First-principles data

According to HSE, Gd2Ni8SiGe (Immm) has a density of states within about 0.4 eV of the Fermi level of 0.394 states/eV per atom, a spin polarisation near the Fermi level of 5.37 % and a largest spin moment on one atom of 7.140 μB.
At the N12 level, Ba2Sr2Sb2O (I4/mmm) shows a volume of 32.2 Å³ per atom.
At the r²SCAN level, Ge$_2$Sn (C222$_1$, #20) shows a transverse speed of sound in a polycrystal of 2.600 km/s and an elastic Debye temperature of 294.9 K.
At the PET-OMat-S (machine-learned potential) level, RhNi3Cu3Al (R3m) shows an energy of formation of -0.09 eV per atom.
According to r2SCAN+D3(BJ), PdPtSSe$_3$ (P-1, #2) (P-1 order with 42% unlike pairs) has an energy relative to the Cm order of 1.744 meV/atom.
At the PET-OMat-S (machine-learned potential) level, P$_3$SbSi$_2$Zn$_2$ (C2, #5) (remark: without LO-TO splitting) shows a top optical phonon of 456 cm⁻¹.
At the r2SCAN+SOC level, Cu$_5$La (F-43m, #216) shows a volume of 15.2 Å³ per atom.
According to r²SCAN, AlLa$_2$O$_6$Sc (I4/m, #87) has a calculated smallest direct gap of 4.001 eV.